Calculated properties

Mg2CdZn2Te5 [Imm2, orthorhombic], -1.5% biaxial strain in the (010) plane; GGA-PBEsol; average volume per atom 31 Å3/atom